Calculated properties

* orthorhombic Al4AsInSb4 [Imm2, orthorhombic]: DFT-r2SCAN ΔE_f -0.30 eV/atom
* monoclinic Ba3Ga4Si2 [C2/m, monoclinic]: SevenNet-l3i5 (machine-learned potential) ΔE_f -0.48 eV/atom
* Ag2CuPTe4 [I-4]: DFT-r2SCAN ΔE_f -0.02 eV/atom
* monoclinic Co2Mn2NiPdPt2 [C2/m, monoclinic]: PET-OMat-S (machine-learned potential) ΔE_f -0.15 eV/atom
* Ba6HfTi3O14 [Amm2]: DFT-PBEsol ΔE_f -3.24 eV/atom
* tetragonal BiLi3S4 [I4/mmm, tetragonal]: DFT-PBEsol ΔE_f -0.69 eV/atom
* Ca3SnO5 [I4/mcm]: rev-vdW-DF2 (remark: doubtful: it includes the strain energy of another functional's geometry) ΔE_f -2.52 eV/atom
* TaTiW2 [Fm-3m]: RPA@r2SCAN ΔE_f 0.03 eV/atom
* monoclinic As2Cu2KRb3 [Pm, monoclinic]: PET-MAD-S 1.6+D3(BJ) (machine-learned potential) ΔE_f -0.43 eV/atom
* Ge2BiSe3 [C2/m]: SevenNet-0 (machine-learned potential) (remark: doubtful: it includes the strain energy of another functional's geometry) ΔE_f -0.18 eV/atom
* cubic AlHfNiPd [F-43m, cubic]: SevenNet-0 (machine-learned potential) ΔE_f -0.72 eV/atom
* orthorhombic Lu3NbO7 [Pnma, orthorhombic]: MACE-MPA-0 (machine-learned potential) ΔE_f -3.50 eV/atom